* Cu2CdSiS4 in I-42m, (100) surface, 10.8 Å film: HSE06 calculated lowest direct bandgap 2.234 eV; vs expt.: bulk Cu2CdSiS4 (orthorhombic, Pmn21): band gap 2.45 eV
* SrWO4 in Cmc2_1, orthorhombic, (110) facet, t_film = 11.2 Å: HISS (remark: doubtful: the cells may differ in a second way, such as a distortion that only some of them made, so their differences needn't come from the stated change) calculated lowest direct bandgap 5.457 eV
* FrLuS2, (11-20) surface slab, ~8 Å thick, indexed on the ordered crystal's axes: r²SCAN calculated lowest direct bandgap 2.789 eV
* RbHS in Cmcm, orthorhombic, (100) facet, t_film = 7.3 Å: HSE06 calculated lowest direct bandgap 3.825 eV
* NaMg2InSe4 in I-42m, (100) surface, 6.2 Å film: r²SCAN calculated lowest direct bandgap 1.897 eV
* ordered Cd0.75Hg0.25Te in P3m1, trigonal: HISS calculated lowest direct bandgap 1.247 eV; vs expt.: Cd0.75Hg0.25Te (alloy, F-43m): optical gap 1.03 eV (film, electrodeposited, annealed at 300 C, optical absorption)
* CuGa2AsTe2, (100) surface slab, ~10 Å thick, indexed on the ordered crystal's axes: HSE06 calculated lowest direct bandgap 0.410 eV
* Na3Ba3AsSb2, (10-10) surface slab, about 7 Å thick, orientation given in the ordered crystal's axes, with strontium in place of the outermost barium: HSE12 calculated lowest direct bandgap 0.745 eV